In5GaAsPSb4 [Cm], +1% uniaxial strain along [100] by r²SCAN -> energy relative to the unstrained cell 0.503 meV/atom, uniaxial stress, positive in tension 0.518 GPa
AuF3 (gold(III) fluoride) [R-3m] by r²SCAN -> highest zone-centre vibration of the computed cell 535.2 cm⁻¹
yttrium lutetium cobalt germanide YLuCo4Ge4 [Cmmm] by HSE06 -> formation energy -0.4 eV per atom
intermetallic MgAu2AgAl2 [P-3m1] by LDA -> density of states within about 0.2 eV of the Fermi level 0.228 states/eV per atom
TiO2-II [Pbcn] by PBEsol+U -> mean electronic relative permittivity 6.608, long-wavelength refractive index (mean over directions) 2.571 [observed: TiO2 (phase not stated): refractive index 2.7 (at 632 nm, 298 K); TiO2 (rutile, P42/mnm): electronic permittivity 7.3 (square of refractive index)]
yttrium scandium nitride YScN2 [Pmmn], +1.5% isotropic strain within the (001) plane by PET-OMat-S+D3(BJ) (machine-learned potential) -> volume 13 Å³ per atom
intermetallic SrAgPt2Sn [I-4m2] by GGA-PBEsol -> bulk modulus 100 GPa
Na2CuSbS4 [I-42m] by GW (G0W0@HSE06) -> computed band gap 2.2 eV
thallium indium fluoride TlInF2 [Imma] by r2SCAN+rVV10 -> mean distance from In to its 5 nearest neighbours 2.541 Å
Au2HgGeS2Te2 [Fmm2] by MACE-MPA-0 (machine-learned potential) -> formation energy -0.1 eV per atom
MgSe (magnesium selenide) [I-4m2] by HSE06 -> highest zone-centre vibration of the computed cell 305.0 cm⁻¹
indium tungsten oxide In2WO6 [P-31m] by r²SCAN (remark: doubtful) -> mean electron effective mass 0.86 electron masses
intermetallic VPtGa2 [P4/mmm] by GGA-PBEsol -> computed band gap 0.0 eV
sodium rubidium thallium fluoride NaRb2TlF6 [R-3], (0001) biaxial strain, ε∥ = -2.25%, ε⊥ = 0 by GGA-PBEsol -> lowest optical phonon at the zone centre (negative if imaginary) -36.81 cm⁻¹, mean electronic relative permittivity 2.344, long-wavelength refractive index (mean over directions) 1.531, birefringence (extraordinary less ordinary index) -0.002
lanthanum yttrium selenide LaYSe3 [Pnma] by GGA-PBEsol (remark: without LO-TO splitting) -> highest zone-center phonon frequency 210 cm⁻¹
SrGaAlS4 [P4/nbm] by BLYP -> computed smallest direct gap 2.612 eV